r²SCAN + spin-orbit coupling predicts that p-type conduction in monoclinic Cd2Sn2SbP3 (C2, no. 5) (remark: The undoped crystal's own electrons and holes change the coefficient by 10 μV/K or more up to 10¹⁸ per cm³ at 600 K and up to 10¹⁹ at 900 K, and the second set's often at heavier doping and lower temperature too. Those values, of which some even have their sign reversed, hang on the gap, and on giving electrons and holes the same relaxation time. r2SCAN usually makes a gap too narrow. HSE06 gives these bands a gap of 0.79 eV) has a thermopower at 600 K for a doping level of 1e+18 cm⁻³ of 505 μV/K, a thermopower at 600 K for a doping level of 1e+19 cm⁻³ of 377 μV/K, a thermopower at 600 K for a doping level of 1e+20 cm⁻³ of 206 μV/K and a thermopower at 600 K for a doping level of 1e+21 cm⁻³ of 90 μV/K. HSE06 + spin-orbit coupling predicts that holes in AgIn3Sb2Te2 (P-4m2) has a thermopower at 900 K for a doping level of 1e+18 cm⁻³ of -93 μV/K, a thermopower at 900 K for a doping level of 1e+19 cm⁻³ of 261 μV/K, a thermopower at 900 K for a doping level of 1e+20 cm⁻³ of 194 μV/K and a thermopower at 900 K for a doping level of 1e+21 cm⁻³ of 72 μV/K.